DFT results

rVV10 gives SnNi$_5$Mg in P4/mmm (remark: without LO-TO splitting) an ω$_{max}$(Γ) of 346 cm-1. r2SCAN predicts that Zr$_2$Ba$_2$N$_5$ in P4/mmm has a volume per atom of 18 Å^3/atom. r2SCAN+D3(BJ) predicts that TiSn2NbSe8 in P3m1 (-2% biaxial strain in the (0001) plane) has an a-axis lattice constant of 3.609 angstrom, a c-axis length of 24.98 angstrom, a calculated density of 5.953 g/cm³, a mean nearest-neighbour (NN) spacing of 2.623 angstrom, a shortest center-to-vertex distance in the Se coordination polyhedron of 2.561 angstrom and a longest Se bond length in the first coordination shell of 2.655 angstrom. SevenNet-0 (machine-learned potential) gives ScY$_4$LaO$_9$ in Cm (remark: without LO-TO splitting) an ω$_{max}$(Γ) of 609 cm-1. HSE06 gives Ti$_5$Co$_6$Ir in Cmmm a computed E$_{gap}$ of 0.0 eV. PET-OMAD-S (machine-learned potential) predicts that ZrTiSn2S8 in C2/m has a volume per atom of 22 Å^3/atom. r2SCAN predicts that SmIr₃B in #221 (-0.75% biaxial strain in the (001) plane) has a volume per atom of 15 Å^3/atom. PET-OMAD-S (machine-learned potential) gives Cu$_{12}$Al$_3$Ti in Fmm2 (-0.5% axial strain in the [100] direction) a strain-induced change in total energy of 0.202 meV per atom and an axial stress under uniaxial loading (tensile positive) of -1.060 GPa. SevenNet-0 (machine-learned potential) gives SnHgCu$_2$Se$_2$S$_2$ in Fmm2 ((001) in-plane biaxial strain of +0.8%) a strain-induced change in total energy of 0.476 meV per atom and an average in-plane normal stress (+ tensile, − compressive) of 0.397 GPa. HSE06+D3 gives BTe$_3$O$_3$F$_{15}$ in P6$_3$/m ((0001) in-plane biaxial strain of -1.5%) a computed minimum direct band gap of 6.515 eV, a strain-induced change in total energy of 1.724 meV per atom and an average in-plane normal stress (+ tensile, − compressive) of -0.744 GPa. r2SCAN gives Mo$_4$WNb$_2$ in Fmm2 (+2.4% axial strain in the [010] direction) a DOS within ~0.2 eV of E$_F$ of 0.531 states/eV per atom, a strain-induced change in total energy of 6.435 meV per atom and an axial stress under uniaxial loading (tensile positive) of 5.263 GPa. WC predicts that B2 RuTi (ε = -1.5% along [111], all other strain components zero) has a DOS within ~0.2 eV of E$_F$ of 0.264 states/eV per atom, a mean Fermi speed of 6.816 10⁵ m/s, a strain-induced change in total energy of 3.605 meV per atom and an axial stress under uniaxial loading (tensile positive) of -5.571 GPa. r2SCAN predicts that RhPd$_3$La$_4$ in P$\bar{1}$ (P1 configuration, 50% heteroatomic pairs) has an E$_{form}$ of -0.8 eV per atom. SevenNet-0 (machine-learned potential) gives BeHgMg$_2$Te$_4$ in P3m1 a volume per atom of 32 Å^3/atom. spline MEAM (force field) predicts that Mo (-2.25% equibiaxial strain in (111), other strain components zero) has a strain-induced change in total energy of 29.94 meV per atom and an average in-plane normal stress (+ tensile, − compressive) of -14.52 GPa. vdW-DF2 gives In$_4$Rh$_2$Mn in P4/mmm a magnetization M of 0.0 Bohr magnetons per atom. PET-OMat-S+D3(BJ) (machine-learned potential) gives PbZnTe2 in R3m (+2% biaxial strain in the (0001) plane) a lowest q = 0 optical phonon frequency ν$_{opt}$ (minus sign if imaginary) of 22.65 cm-1. r2SCAN gives Ba3BiAs4 in Immm (+0.75% uniaxial strain along [001]) a volume per atom of 34 Å^3/atom. r2SCAN gives L12 Ni$_3$Ge an a-axis lattice constant of 3.533 angstrom, a calculated density of 9.368 g/cm³ and a mean nearest-neighbour (NN) spacing of 2.498 angstrom. When it is measured, a = 3.567 Å (Cu3Au type). vdW-DF-cx gives In2Cu3SnSb3 in Cm (+3% uniaxial strain along [010]) (remark: doubtful) a DOS within ~0.2 eV of E$_F$ of 0.449 states/eV per atom. HSE06 gives GaPd in Pm$\bar{3}$m a DOS within ~0.2 eV of E$_F$ of 0.293 states/eV per atom, a mean Fermi speed of 10.39 10⁵ m/s, a Voigt–Reuss–Hill shear modulus of 30.55 GPa, a Young's modulus E in the Hill approximation of 85.61 GPa, a single-crystal elastic constant C11 of 170.6 GPa and a single-crystal elastic constant C12 of 131.2 GPa. r2SCAN gives InTlF6 in R-3 a Voigt–Reuss–Hill shear modulus of 17.55 GPa, a Young's modulus E in the Hill approximation of 43.13 GPa, a single-crystal elastic constant C11 of 40.24 GPa, a single-crystal elastic constant C12 of 6.25 GPa and a single-crystal elastic constant C13 of 28.05 GPa. LDA predicts that PtHfSe$_2$Te$_2$ in P$\bar{3}$m1 has a DOS within ~0.2 eV of E$_F$ of 0.219 states/eV per atom. mBEEF gives C8H18N2S4 in C2/m an electron band mass of 1.76 m_0.